PBE gives tetragonal manganese zinc oxide MnZnO2 (I41/amd) an enthalpy of formation of -1.21 eV atom⁻¹. PBEsol gives rhombohedral intermetallic Ru3Co3Ni (R3m) an enthalpy of formation of 0.18 eV atom⁻¹. LDA gives orthorhombic In5P2As2Sb (Imm2) an enthalpy of formation of -0.16 eV atom⁻¹. LDA predicts that cubic intermetallic IrCuAl (F-43m) has an enthalpy of formation of 0.05 eV atom⁻¹. MACE-MPA-0 (machine-learned potential) predicts that rhombohedral Hf5CB4 (R-3m) has an enthalpy of formation of -0.53 eV atom⁻¹. PBE+D3+SOC predicts that tetragonal HgCd4S4Se (I-4m2) (remark: doubtful: it includes the strain energy of another functional's geometry) has an enthalpy of formation of -0.62 eV atom⁻¹. PBE predicts that cubic intermetallic Al3Sn (Pm-3n) has an enthalpy of formation of 0.24 eV atom⁻¹. PBEsol gives fergusonite YNbO4 (C2/c) (remark: doubtful: it includes the strain energy of another functional's geometry) an enthalpy of formation of -3.27 eV atom⁻¹. rev-vdW-DF2 gives TaNbS3Se (P3m1) an enthalpy of formation of -1.11 eV atom⁻¹.